CuAgGa₂Se₄ [#82] / DFT-HSE06 / mixing enthalpy with respect to I4̄2d CuGaSe₂ and I4̄2d AgGaSe₂ 9.627 meV atom⁻¹